DFT results

The Bi_Ti defect in anatase titanium dioxide (I41/amd) (net spin 1 μB at charge 0 and 0 μB at charge -1) was studied in DFT (r2SCAN) (remark: one charge is never the lowest (negative U); the host also self-traps holes; such barriers missed their lab check, and real ones can be far lower), where its activation barrier for capture of a hole at charge -1, Marcus model equals 0.27 eV.

Within HISS, the Ni_Al defect in α-alumina (net spin 1 μB at charge 0 and 2 μB at charge -1) (remark: such barriers missed their lab check, and real ones can be far lower) is found to have an activation barrier for capture of a hole at charge -1, Marcus model of 0.17 eV.

Within DD-r2SCAN, the In_Ga–Vac_Ga center in α-gallium nitride (net spin 2 μB at charge -1 and 1 μB at charge -2, in a metastable form at charge -2) (remark: such barriers missed their lab check, and real ones can be far lower) is found to have a ΔEb for e⁻ capture (Marcus), initial charge state -1 of 0.35 eV and an activation barrier for capture of a hole at charge -2, Marcus model of 0.99 eV.

The W_Hf–Vac_O center in monoclinic hafnium oxide (P21/c) (on the O site with 3 Hf neighbours at a mean 2.08 Å, net spin 2 μB at charge +2 and 1 μB at charge +1, in a metastable form at charge +2 and +1) was studied in HISS (remark: such barriers missed their lab check, and real ones can be far lower), where its ΔEb for e⁻ capture (Marcus), initial charge state +2 equals 0.51 eV.

Within hybrid DFT (HSE06), the C_Si–Cl_C center in 4H-silicon carbide (P63mc) (on the hexagonal site of C and the quasi-cubic site of Si, net spin 0 μB at charge +1 and 1 μB at charge 0) (remark: the carrier changes its orbital on the way; depends on the cell's size; such barriers missed their lab check, and real ones can be far lower) is found to have a ΔEb for e⁻ capture (Marcus), initial charge state +1 of 0.00 eV and an activation barrier for capture of a hole at charge 0, Marcus model of 1.71 eV.

Within HISS, the Ga_Ge–In_Ge center in diamond-cubic germanium (Fd-3m) (net spin 0 μB at charge 0 and 1 μB at charge -1) (remark: the pair isn't bound at some charges; such barriers missed their lab check, and real ones can be far lower) is found to have a ΔEb for e⁻ capture (Marcus), initial charge state 0 of 0.47 eV and an activation barrier for capture of a hole at charge -1, Marcus model of 0.00 eV.

Within HISS, the O_i defect in A-lanthanum oxide (net spin 1 μB at charge -1 and 0 μB at charge -2) (remark: one charge is never the lowest (negative U); the carrier changes its orbital on the way; the host also self-traps holes; such barriers missed their lab check, and real ones can be far lower) is found to have an activation barrier for capture of a hole at charge -2, Marcus model of 0.11 eV.

Within DD-r2SCAN, the Cu_Y defect in cubic yttrium oxide (Ia-3) (on the Y site with 6 O neighbours at a mean 2.28 Å, net spin 2 μB at charge 0 and 1 μB at charge -1, in a metastable form at charge -1) (remark: the host also self-traps holes; such barriers missed their lab check, and real ones can be far lower) is found to have an activation barrier for capture of a hole at charge -1, Marcus model of 0.16 eV.